Calculations on the band of the symmetric C-H stretch of CH3 bonded to C (3 modes per cell) at the reacting site after the step N-H* + Hf(NEtMe)4 → N-Hf(NEtMe)3* + HNEtMe on fully passivated Si(100)-2×1 with one NH₂ on each dimer atom along one side of the row and one H on each along the other (computational cell 1.2 nm² in area) with rev-vdW-DF2 (remark: the product may have lower forms) yield a mean bond length ⟨r⟩ of the stretching bonds of 1.104 angstrom. Calculations on the band of the C-C stretch of CH3 bonded to C (one mode per cell) at the reacting site before the step Et* → CH2=CH2* + H* (earlier: Et is adsorbed alone) on adsorbate-free Ru(0001) (computational cell 1.0 nm² in area) with r2SCAN+rVV10 yield a mean bond length ⟨r⟩ of the stretching bonds of 1.536 angstrom and an axial component of the bond's Cartesian interatomic force constant of 15.5 eV/Å². With rev-vdW-DF2, we obtain for the band of the antisymmetric Mo-F stretch of F bonded to Hf and Mo (one mode per cell) at the reacting site after the step MoF6 → MoF5* + F* on adsorbate-free (-111) face of monoclinic-phase HfO₂ (computational cell 1.3 nm² in area) (remark: other bonds also changed, which the equation doesn't show; the product may have lower forms) a mean bond length ⟨r⟩ of the stretching bonds of 2.086 angstrom. With PBEsol, we obtain for the band of the Hf-O stretch of OH bonded to Hf and In (one mode per cell) at the reacting site after the step Hf-O-H* + InMe3 → Hf-O-InMe2* + CH4 (earlier: HfCl4 binds at O-H and loses Cl as HCl, then H2O replaces the grafted group's Cl with OH, releasing HCl (three times)) on hydroxylated (101) face of α-cristobalite SiO₂ with 4.9 OH nm⁻² present as single silanols (computational cell 1.6 nm² in area) (remark: the product may have lower forms) a mean bond length ⟨r⟩ of the stretching bonds of 2.019 angstrom.